r²SCAN+rVV10 predicts that the band of the bend of OH bonded to Ga (mixed with the bend of OH bonded to two Zn; one mode per cell) at the reacting site before the step O-SiH3* + H2O → O-SiH2(OH)* + H2 (earlier: SiH3(NiPr2) binds at O-H and loses NiPr2 as HNiPr2) on a-InGaZnO4 surface at a coverage of 6.9 OH/nm² (1.2 nm² cell) (remark: not checked against measurements; one small patch, and a learned potential made the glass) has an infrared intensity per cell for polarization perpendicular to the surface of 6.0 km/mol. r²SCAN+rVV10 gives the band of the antisymmetric N-H stretch of weakly hydrogen-bonded NH2 bonded to Si (one mode per cell) at the reacting site before the step N-H* + B2H6 → N-B2H5* + H2 on β-Si3N4(0001) with 6.0 NH2 and 6.0 NH per nm² (1.5 nm² cell) (remark: not checked against measurements) an infrared intensity per cell for polarization perpendicular to the surface of 3.7 km/mol. rev-vdW-DF2 gives the band of the symmetric N-C stretch of CH3 bonded to N (4 modes per cell) at the reacting site after the step Hf(NMe2)4 → Hf(NMe2)3* + NMe2* on clean Al(111) surface (1.1 nm² cell) (remark: not checked against measurements; the product may have lower forms) an infrared intensity per cell for polarization perpendicular to the surface of 57 km/mol. r²SCAN+rVV10 gives the band of the O-H stretch of hydrogen-bonded OH bonded to Si (the lower in wavenumber of 2 such; one mode per cell) at the reacting site after the step Hf-O-H* + InMe3 → Hf-O-InMe2* + CH4 (earlier: HfCl4 binds at O-H and loses Cl as HCl, then H2O replaces the grafted group's Cl with OH, releasing HCl (three times)) on α-cristobalite SiO2(101) with a single-silanol density of 4.9 nm⁻² (1.6 nm² cell) (remark: not checked against measurements; the product may have lower forms) an infrared intensity per cell for polarization perpendicular to the surface of 420 km/mol. GGA-PBEsol predicts that the band of the wag of CH2 bonded to C and N (mixed with the umbrella of CH3 bonded to C; 3 modes per cell) at the reacting site after the step N-H* + Hf(NEtMe)4 → N-Hf(NEtMe)3* + HNEtMe on Si(100)-(2×1) with coadsorbed NH2 and H (one pair per dimer, all NH2 along one edge of the dimer row) (1.2 nm² cell) (remark: not checked against measurements; the product may have lower forms; rough, from few k-points) has an IIR per cell (in-plane, x + y) of 70 km/mol. r²SCAN+rVV10 gives the band of the symmetric C-H stretch of CH3 bonded to Pt (3 modes per cell) at the reacting site after the step Pt(MeCp)Me3 → C9H15Pt* + H* (Pt(MeCp)Me3 dissociates at a C-H bond of the ring's methyl) on bare Ru(0001) (1.0 nm² cell) (remark: not checked against measurements; the product may have lower forms) an infrared intensity per cell for polarization perpendicular to the surface of 22 km/mol. GGA-PBEsol gives the band of the antisymmetric Si-C stretch of CH3 bonded to Si (mixed with the rock of CH3 bonded to Si; 2 modes per cell) at the reacting site after the step SiMe3(NMe2) → SiMe3* + NMe2* on bare La2O3(0001) in its hexagonal phase (1.2 nm² cell) (remark: not checked against measurements; the product may have lower forms) an infrared intensity per cell for polarization perpendicular to the surface of 0.2 km/mol. rev-vdW-DF2 predicts that the band of the antisymmetric C-H stretch of CH3 bonded to Al (10 modes per cell) at the reacting site after the step O-SiMe3* + Al2Me6 → O-Al2Me5* + SiMe4 (earlier: SiMe3(NMe2) binds at O-H and loses NMe2 as HNMe2) on hydroxylated α-Al2O3(0001) (15.3 bridging OH/nm²) (1.4 nm² cell) (remark: not checked against measurements; the product may have lower forms) has an infrared intensity per cell for polarization perpendicular to the surface of 29 km/mol. GGA-PBEsol gives the band of the bend of OH bonded to two Hf (the 3rd highest in wavenumber of 5 such; one mode per cell) at the reacting site before the step O-H* + MoO2Cl2 → O-MoO2Cl* + HCl on a-HfO2 surface at a coverage of 6.7 OH/nm² (1.2 nm² cell) (remark: not checked against measurements; one small patch, and a learned potential made the glass) an infrared intensity per cell for polarization perpendicular to the surface of 0.6 km/mol.